compound	case	theory	remark	result
hydroxylated α-Al₂O₃(0001) slab bearing 15.3 bridging OH per square nanometer of surface	band of the Al-O stretch of OH bonded to two Al (the higher in wavenumber of 2 such; one mode per cell) at the reacting site after the step O-SiMe3* + TiCl4 → O-TiCl3* + SiMe3Cl (earlier: SiMe3(NMe2) binds at O-H and loses NMe2 as HNMe2), 1.4 nm² cell	r2SCAN+rVV10	the product may have lower forms; less sure, as it couples to atoms that were held	share of the named motion in the band 73 %
pristine molybdenum (110) substrate	C atom (bonded to 2 H, O and C; one of 4 alike) of intact adsorbed Hf(OEt)4, coverage 0.65 per nm²	r2SCAN on r2SCAN+rVV10 geometries	-	Bader charge of C (ground state) 0.49 e; Bader charge of C (with the core hole, counting its charge) -0.59 e; adsorbate's gain of Bader electrons with the core hole (which overstates the charge transfer) 0.52; range of the initial-state C 1s shifts over the like atoms (highest less lowest) 0.28 eV